First-principles data

formula, symmetry, method, remark, result
rhombohedral Bi1 Ge3 Sc8 Te4, #166, r2SCAN, "metallic, and in good metals electrons carry most of the heat", bulk over shear modulus 1.57; longitudinal sound speed 4.83 km/s; transverse sound speed 2.84 km/s; mean sound speed 3.14 km/s; Debye temperature 324 K; minimum lattice thermal conductivity 0.70 W/(m K)
orthorhombic Cr1 F6 Sr1 Tl1, #74, r²SCAN+U, -, electron effective mass 2.30 electron masses
Ba2Bi, I4/mmm, r²SCAN+rVV10, -, shear modulus 15.6 GPa; Young's modulus 38.6 GPa; Poisson ratio 0.24; density 6.04 g/cm³; hydrostatic bulk modulus 23.9 GPa; universal anisotropy index 0.40
Sr2CaAl, P4/mmm, r2SCAN, -, width of hyperbolic range 0.00 eV; mean interband ε2 from 800 to 2500 nm 34
hexagonal Ag1 Ge1 Sc1, #187, r2SCAN, -, width of hyperbolic range 0.00 eV; mean interband ε2 from 800 to 2500 nm 24
monoclinic As1 F1 Fe1 Na1 O4, #15, r²SCAN+U, -, electron mass (along b) 9.6 m_e; electron mass (along [101]) 13 m_e
trigonal Mn2 O9 Sr3 Ta1, #164, r²SCAN+U, -, distance to the next valence band of its spin 1.02 eV
hexagonal Ge3 La1 Pt6 Si1, #187, r2SCAN, -, shear modulus 38.9 GPa; Young's modulus 109 GPa; Poisson ratio 0.40; density 14.1 g/cm³; hydrostatic bulk modulus 185 GPa; universal anisotropy index 0.58